Computed values

r2SCAN meta-GGA run on triclinic AlIn2GaS2Se4 in P1 finished: static εr = 10.1